Calculated properties

RhZn2Al6 in P-62m | DFT-HSE06 | elastic stiffness constant C44: 17.24 GPa | Poisson's ratio from the Hill-averaged bulk and shear moduli: 0.328 | polycrystalline longitudinal elastic wave velocity vl: 5.405 km s⁻¹ | S-wave velocity of the polycrystalline material: 2.736 km s⁻¹ | Debye temperature derived from elastic moduli: 365.9 K
CuZn2Ga in Pmm2 | optB88-vdW | DOS near EF (about ±0.2 eV): 0.260 states/eV per atom | average Fermi velocity: 9.970 10⁵ m/s
Nb₃Te₄ in P6₃/m, #176 | PBEsol+DMFT | largest long-lived d-shell local moment in the paramagnetic state: 0.138 Bohr magnetons | largest equal-time local magnetic moment of any d shell: 1.728 Bohr magnetons | quasiparticle mass renormalisation: 1.117
Nb₂Hf₂C₃N in Pmmm, #47 | BEEF-vdW | computed band gap: 0.00 eV
LaNi4In in F-43m | DFT-PBEsol | formation energy per atom: -0.31 eV per atom
Hf₃CN₂ in P-62m, #189 | DFT-PBEsol | elastic stiffness constant C33: 646.5 GPa | elastic stiffness constant C44: 51.05 GPa | direction-averaged Drude plasma frequency: 4.644 eV | ab-plane unscreened plasma frequency: 4.215 eV | ωp ∥ c: 5.402 eV | direction-averaged resistivity scaling figure of merit (ρ0λ): 9.356 10⁻¹⁶ Ω m²
Au₂Ni₂La₃ in C2/m, #12 | DFT-HSE06 | computed band gap: 0.00 eV
Pd₆NbMg in P4/mmm, #123 | DFT-PBEsol | B0: 181 GPa
Ag₂Sc₂Sr₃O₅Se₂ in I4/mmm, #139 | DFT (LDA) | directionally averaged hole effective mass (harmonic mean): 0.681 m_0
Ni₂NbSi₂ in I4/mmm, #139 | BLYP | formation energy per atom: -0.39 eV per atom
alpha-Ta2C in P-3m1, +1.6% biaxial strain in the (11-20) plane | DFT-r2SCAN | relative change in the (11-20) interplanar spacing: -0.985 %
Sc₃As₂Bi in P-3m1, #164 | DFT-r2SCAN | DOS near EF (about ±0.2 eV): 0.253 states/eV per atom | arithmetic mean of the Voigt and Reuss shear moduli: 46.91 GPa | isotropic Young's modulus in the Voigt–Reuss–Hill (VRH) scheme: 118.1 GPa | elastic stiffness constant C11: 136.7 GPa | elastic stiffness constant C12: 44.70 GPa | elastic stiffness constant C13: 60.05 GPa
M'-type TaGdO₄, (001) biaxial strain, ε∥ = +2%, ε⊥ = 0 | DFT-r2SCAN | max. atomic spin moment ms: 6.933 Bohr magnetons | strain energy per atom: 10.33 meV/atom | mean in-plane stress σ∥ (positive = tensile): 6.179 GPa
AlGaIrCa in R3m, #160 | PET-OMAD-S (machine-learned potential) | B0: 63 GPa
In3P2As in Cm | TASK | CBM effective mass: 0.08 m_0
MgZn3Te4 in Amm2 | AM05+U | volume per atom: 29.2 Å3/atom
Bi₂GeSb₂Te₇ in P-3m1, #164 | r2SCAN+rVV10 (remark: doubtful: two programs disagree under rVV10) | cell length c: 24.27 Å
CuPt₂W in Pmmm, #47 | HISS+SOC | volume per atom: 14.2 Å3/atom
TaTiC in P31m | DFT-r2SCAN | phonon-limited basal-plane resistivity at 300 K: 107.5 uOhm cm | ρph(300 K) along c: 105.4 uOhm cm | λe-ph: 0.556 | average distance an electron travels between collisions at 300 K: 2.558 nm
LaY3Ag4Te8 in P1 | DFT-r2SCAN | directionally averaged hole effective mass (harmonic mean): 0.446 m_0 | highest Γ-point phonon frequency of the simulation cell: 182.3 cm⁻¹ | energy relative to the composition-weighted average of YAgTe₂ and LaAgTe₂ in their P212121 forms: 3.283 meV/atom
CrSi2-type TaGe₂, P = 20 GPa | DFT-HSE06 | computed band gap: 0.00 eV [expt.: TaGe2 (C40, P6222) at ambient pressure: band gap = 0 eV (a metal, no gap)]
Ru₃Pt in Pm-3m, #221 | DFT-HSE06 | lowest zone-center optical phonon frequency (negative if imaginary): 138.7 cm⁻¹
A15 SnMo₃, biaxially strained by -1.6% in the (110) plane | PET-MAD-S 1.6 (machine-learned potential) | volume per atom: 16.2 Å3/atom
SnAs₃ in Pmm2, #25 | DFT-PBEsol | unit-cell parameter a: 3.920 Å | b-axis lattice constant: 5.531 Å | cell length c: 4.072 Å | ρ_calc: 6.460 g/cm3 | mean nearest-neighbor separation: 2.638 Å